Within r2SCAN meta-GGA, interstitial molecular O₂ in amorphous InGaZnO₄ quenched at 270 K/ps (at a site beside a void where it rests at charge 0 as a triplet O2 molecule, with O bonded to no metal, and O bonded to no metal, Fermi level at the conduction band minimum, against O2 gas) (remark: a learned potential made the glass; not checked against measurements, and a related check on crystals missed; without dispersion; one site in one model) is found to have a formation energy (charge 0) of 0.12 eV.
Within HISS, a Ga vacancy near the interface of Al2O3 on GaN(0001) (6.1 Å into the GaN from interface 1, the Ga face, (0001), of GaN against Al2O3, at a site bonded to 4 N, Fermi level at the VBM of GaN, against α-Ga) (remark: one site in one model; a hybrid's energy for a metal is a doubtful reference; not checked against measurements) is found to have a formation energy (charge 0) of 8.18 eV, a formation energy (charge -1) of 9.85 eV, a formation energy (charge -2) of 12.13 eV and a formation energy (charge -3) of 14.82 eV.
Within HISS, a Si vacancy near the interface of HfO2/SiO2 on Si0.75Ge0.25(001) strained to Si (7.3 Å into the Si0.75Ge0.25 from interface 1, the upper (001) face of Si0.75Ge0.25 against SiO2, at a site bonded to 2 Ge + 2 Si, Fermi level at the VBM of Si0.75Ge0.25, against Si) (remark: one site in one model; a nearby site is lower; a lower state of another sort isn't counted; not converged with the cell's size; not checked against measurements) is found to have a formation energy (charge +1) of 3.85 eV.
Within optB88-vdW//rev-vdW-DF2, CoF on Co/Si-terminated CoSi(100) (remark: the same calculation in rev-vdW-DF2 missed its lab check) is found to have a formation energy (against Co(s), HF(g) and H2(g)) of -0.13 eV.
Within r²SCAN+rVV10//rev-vdW-DF2, AlH(CH3) adsorbed on Al/Ni-terminated NiAl(110) (remark: the same calculation in rev-vdW-DF2 missed its lab check) is found to have a formation energy (against Al(s) and CH4(g)) of -0.67 eV.
one N atom replacing one O atom in amorphous Ga-Zn oxide (Ga:Zn atomic ratio 1:2) (at an O site originally bonded to Ga at 1.87 Å, Zn at 1.99 Å, Zn at 2.20 Å, Zn at 2.21 Å, Fermi level at the conduction band minimum, against ½N2 and ½O2) was studied in HISS (remark: a learned potential made the glass; not checked against measurements, and a related check on crystals missed; a single hole may be bound too weakly; one site in one model), where its formation energy (charge 0) equals 4.31 eV.
Within optB88-vdW//rev-vdW-DF2, SiH₂I on Si-terminated TaSi₂(101̄2) (remark: the same calculation in rev-vdW-DF2 missed its lab check) is found to have a formation energy (against SiH4(g), HI(g) and H2(g)) of -1.74 eV.
Within rev-vdW-DF2, star-C4 adsorbed on Mo(321) (star-C4: three bare carbon atoms around a fourth) (remark: this method missed its lab check) is found to have a formation energy (against CH4(g) and H2(g)) of 5.39 eV.
CH₃CHCHC on Ni/Si-terminated NiSi(111) was studied in rev-vdW-DF2 (remark: this method missed its lab check), where its formation energy (against CH4(g) and H2(g)) equals 3.59 eV.
one F atom replacing one O atom in amorphous In-Zn oxide (In:Zn atomic ratio 2:1) (at an O site originally bonded to Zn at 1.90 Å, In at 2.05 Å, In at 2.08 Å, Fermi level at the conduction band minimum, against ½F2 and ½O2) was studied in HISS (remark: a learned potential made the glass; not checked against measurements; one site in one model; the ion has left its site, so it's more like an interstitial near a neutral vacancy; includes a lasting rearrangement of the glass), where its formation energy (charge -1) equals 0.11 eV.
Within RPBE//rev-vdW-DF2, AlHI on Al-terminated θ-CuAl₂(001) (remark: the same calculation in rev-vdW-DF2 missed its lab check) is found to have a formation energy (against Al(s) and HI(g)) of -1.28 eV.
Within optB88-vdW//rev-vdW-DF2, adsorbed CCHCH(C)O on Ir(211) (remark: the same calculation in rev-vdW-DF2 missed its lab check) is found to have a formation energy (against CH4(g), H2O(g) and H2(g)) of 4.75 eV.
PF2O adsorbed on Pt(111) was studied in optB88-vdW//rev-vdW-DF2 (remark: the same calculation in rev-vdW-DF2 missed its lab check), where its formation energy (against H2O(g), PH3(g), HF(g) and H2(g)) equals -2.75 eV.
Within HSE06 hybrid DFT, O interstitial defect in amorphous Ga₂O₃ (at a site where it rests at charge 0 as a peroxide ion, with O bonded to Ga at 1.97 Å, Ga at 2.01 Å, and O bonded to Ga at 1.88 Å, Ga at 2.12 Å, Fermi level at the conduction band minimum, against ½O2) (remark: a learned potential made the glass; not checked against measurements, and a related check on crystals missed; one site in one model) is found to have a formation energy (charge 0) of 1.06 eV and a formation energy (charge -2) of -2.58 eV.
CCO adsorbed on Cu(111) was studied in rev-vdW-DF2 (remark: this method missed its lab check), where its formation energy (against CH4(g), H2O(g) and H2(g)) equals 3.77 eV.
an extra hydrogen atom in an interstitial position near the (001) Si/SiO₂ boundary (atomistic model 3) (0.5 Å into the amorphous SiO2 from interface 1, bonded to 1 Si at charge +1, bonded to 1 Si at charge -1, Fermi level at the VBM of Si, against H2 molecules) was studied in r2SCAN meta-GGA (remark: one site in one model; not checked against measurements), where its formation energy (charge +1) equals -0.24 eV and its formation energy (charge -1) equals 1.82 eV.
one added water molecule (whole or as two hydroxyls) in amorphous In-Ga oxide (In:Ga = 1:2) (at a site beside a void where it rests at charge 0 as two hydroxyls, with O bonded to Ga at 1.97 Å, In at 2.20 Å, In at 2.64 Å, and O bonded to Ga at 1.90 Å, Ga at 1.97 Å, Fermi level at the conduction band minimum, against water vapour) was studied in HISS (remark: a learned potential made the glass; not checked against measurements, and a related check on crystals missed; without dispersion; one site in one model), where its formation energy (charge 0) equals -0.89 eV.
interstitial chlorine in amorphous indium gallium zinc oxide (In:Ga:Zn = 2:1:1) (at a site where it rests at charge -1 as a chloride ion, with Cl bonded to In at 2.42 Å, Ga at 2.61 Å, Fermi level at the conduction band minimum, against ½Cl2) was studied in HISS (remark: a learned potential made the glass; not checked against measurements; one site in one model), where its formation energy (charge -1) equals -1.53 eV.
Within HISS, the nitrogen-on-oxygen substitutional defect in amorphous indium-gallium-zinc oxide (In:Ga:Zn molar ratio of 10:1:1) (at an O site originally bonded to In at 2.09 Å, In at 2.15 Å, In at 2.26 Å, In at 2.42 Å, Fermi level at the conduction band minimum, against ½N2 and ½O2) (remark: a learned potential made the glass; not checked against measurements, and a related check on crystals missed; one site in one model) is found to have a formation energy (charge -1) of 3.84 eV.
Within optB88-vdW//rev-vdW-DF2, adsorbed CH₃CH₂CHC on Ni(111) (remark: the same calculation in rev-vdW-DF2 missed its lab check) is found to have a formation energy (against CH4(g) and H2(g)) of 2.93 eV.
CNH₂ on the silicon-terminated PtSi(011) surface, Miller index referred to axes b < a < c was studied in rev-vdW-DF2 (remark: this method missed its lab check; the surface itself rearranges), where its formation energy (against CH4(g), NH3(g) and H2(g)) equals 2.02 eV.
Within optB88-vdW//rev-vdW-DF2, Nb(CH₃)₃Cl on Si-terminated NbSi₂(101̄2) (remark: the same calculation in rev-vdW-DF2 missed its lab check; some starts fell apart, so it may be short-lived) is found to have a formation energy (against Nb(s), CH4(g), HCl(g) and H2(g)) of 0.45 eV.
Within rev-vdW-DF2, Ta(HN(CH3)2)(N(CH3)2)4N adsorbed on N-terminated ε-TaN(10-11) (remark: this method missed its lab check; some starts fell apart, so it may be short-lived) is found to have a formation energy (against Ta(s), CH4(g), NH3(g) and H2(g)) of 4.87 eV.
Within DD-PBE0, one N atom replacing one O atom in amorphous Ga-Zn oxide (Ga:Zn atomic ratio 1:5) (at an O site originally bonded to Zn at 1.85 Å, Zn at 1.94 Å, Zn at 2.02 Å, Zn at 2.44 Å, Fermi level at the conduction band minimum, against ½N2 and ½O2) (remark: a learned potential made the glass; not checked against measurements, and a related check on crystals missed; one site in one model) is found to have a formation energy (charge +1) of 5.54 eV.
Within r²SCAN+rVV10//rev-vdW-DF2, adsorbed CHCHC on Co(0001) (remark: the same calculation in rev-vdW-DF2 missed its lab check) is found to have a formation energy (against CH4(g) and H2(g)) of 4.23 eV.
the chlorine-on-oxygen substitutional defect in amorphous indium-gallium-zinc oxide (In:Ga:Zn molar ratio of 3:1:1) (at an O site originally bonded to Ga at 1.83 Å, In at 2.07 Å, In at 2.20 Å, Fermi level at the conduction band minimum, against ½Cl2 and ½O2) was studied in HSE06 hybrid DFT (remark: a learned potential made the glass; not checked against measurements; one site in one model), where its formation energy (charge +1) equals 1.60 eV.
CHCHCHCH on N/Ti-terminated TiN(100) was studied in optB88-vdW//rev-vdW-DF2 (remark: the same calculation in rev-vdW-DF2 missed its lab check), where its formation energy (against CH4(g) and H2(g)) equals 5.45 eV.
Al(acac) adsorbed on Rh(111) (acac: acetylacetonate) was studied in rev-vdW-DF2 (remark: this method missed its lab check), where its formation energy (against Al(s), CH4(g), H2O(g) and H2(g)) equals 1.77 eV.
O interstitial in amorphous In-Zn-O (In:Zn = 1:3) (at a site where it rests at charge 0 as a peroxide ion, with O bonded to Zn at 2.08 Å, In at 2.27 Å, and O bonded to Zn at 2.02 Å, Zn at 2.02 Å, Zn at 2.05 Å, Fermi level at the conduction band minimum, against ½O2) was studied in HSE06 hybrid DFT (remark: a learned potential made the glass; not checked against measurements, and a related check on crystals missed; one site in one model; includes a lasting rearrangement of the glass), where its formation energy (charge -2) equals -0.22 eV.
MoBr₂ on Si-terminated Mo₅Si₃(110) was studied in rev-vdW-DF2 (remark: this method missed its lab check), where its formation energy (against Mo(s), HBr(g) and H2(g)) equals -2.97 eV.
Within optB88-vdW//rev-vdW-DF2, OH adsorbed on Si-terminated ZrSi2(021) (axes c < a < b) (remark: the same calculation in rev-vdW-DF2 missed its lab check) is found to have a formation energy (against H2O(g) and H2(g)) of -1.50 eV.
the fluorine-on-oxygen substitutional defect in amorphous indium-gallium-zinc oxide (In:Ga:Zn molar ratio of 5:1:6) (at an O site originally bonded to In at 1.99 Å, In at 2.19 Å, In at 2.20 Å, In at 2.24 Å, Fermi level at the conduction band minimum, against ½F2 and ½O2) was studied in r2SCAN meta-GGA (remark: a learned potential made the glass; not checked against measurements; one site in one model), where its formation energy (charge +1) equals -0.98 eV.